DFT results

According to DFT-r2SCAN, Al9ErNi3 (space group R32) has a D_calc of 4.75 g/cm^3, an energy relative to the most stable decomposition products of -26 meV per atom and a density of states at the Fermi level of 0.17 per eV per atom.
At the DFT-r2SCAN level, Ba2RhAg (space group Amm2) shows a D_calc of 6.36 g/cm^3, an atomization energy per atom of 3.30 eV atom⁻¹ and a density of states at the Fermi level of 0.177 per eV per atom.
At the DFT-r2SCAN level, LaPd2GeP (space group P4/mmm) shows a D_calc of 8.17 g/cm^3, an energy relative to the most stable decomposition products of 56 meV per atom, an atomization energy per atom of 4.87 eV atom⁻¹ and a density of states at the Fermi level of 0.39 per eV per atom.
According to DFT-r2SCAN, RbLaBe4N4 (space group P4/nbm) has a D_calc of 3.99 g/cm^3, an energy relative to the most stable decomposition products of -30 meV per atom and an atomization energy per atom of 5.06 eV atom⁻¹.
At the DFT-r2SCAN level, LaRbS2 (space group R-3m) shows a D_calc of 3.88 g/cm^3, an energy relative to the most stable decomposition products of -156 meV per atom and an atomization energy per atom of 4.82 eV atom⁻¹.
According to r²SCAN+rVV10, CsLaCdS3 (space group Cmcm) has a D_calc of 4.36 g/cm^3, an energy relative to the most stable decomposition products of 6 meV per atom and an atomization energy per atom of 4.32 eV atom⁻¹.
According to r²SCAN+rVV10, O4Pd3Sr (space group Pm-3n) has a D_calc of 7.92 g/cm^3, an energy relative to the most stable decomposition products of -99 meV per atom, an atomization energy per atom of 4.69 eV atom⁻¹ and a density of states at the Fermi level of 0.13 per eV per atom.
At the DFT-r2SCAN level, ScHfF7 (space group P42nm) shows a D_calc of 4.78 g/cm^3 and an atomization energy per atom of 5.97 eV atom⁻¹.
According to r²SCAN+rVV10, Bi2CdS4 (space group C2/m) has a D_calc of 5.96 g/cm^3, an energy relative to the most stable decomposition products of 49 meV per atom and an atomization energy per atom of 3.16 eV atom⁻¹.
At the DFT-r2SCAN level, GeSeV (space group P4/nmm) shows a D_calc of 6.68 g/cm^3, an atomization energy per atom of 4.10 eV atom⁻¹ and a density of states at the Fermi level of 0.161 per eV per atom.
According to DFT-r2SCAN, BaPd (space group Pm-3m) has a D_calc of 6.98 g/cm^3, an atomization energy per atom of 3.58 eV atom⁻¹ and a density of states at the Fermi level of 0.055 per eV per atom.
According to DFT-r2SCAN, Cu3Pt5Zn2 (space group R-3m) has a D_calc of 15.80 g/cm^3, an energy relative to the most stable decomposition products of 7 meV per atom, an atomization energy per atom of 4.67 eV atom⁻¹ and a density of states at the Fermi level of 0.20 per eV per atom.